Simulation summary

Task: estimate the r²SCAN result for vacancy-assisted Rh migration in VN (No. 187) (on the N sublattice, in a pair with one N vacancy) (remark: not checked against measurements; may not be converged with the cell's size; the host rearranges differently round the pair and the lone vacancy).
Answer: vacancy–solute binding energy, positive for attraction 1.41 eV

Task: estimate the r²SCAN result for vacancy-assisted Nb migration in RhSi (No. 62) (Rh sublattice, paired with V_Rh, lattice parameters b < a < c) (remark: not checked against measurements; may not be converged with the cell's size).
Answer: vacancy–solute binding energy, positive for attraction 0.32 eV